First-principles data

Calculations on the gas-phase dissociative electron attachment e⁻ + Ir(C5Me5) → Ir + C5Me5⁻ with B2GP-PLYP-D3(BJ)//ωB97X-D3(BJ) (remark: not checked against measurements; includes a large, rough spin-orbit shift; a ground state's spin is unsure) yield a thermochemical threshold energy at 0 K of 2.05 eV. With r2SCAN-D4//ωB97X-D3(BJ), we obtain for the gas-phase ion-pair dissociation e⁻ + TaHF3 → TaF3⁺ + H⁻ + e⁻ (remark: not checked against measurements) a thermochemical threshold energy at 0 K of 10.06 eV.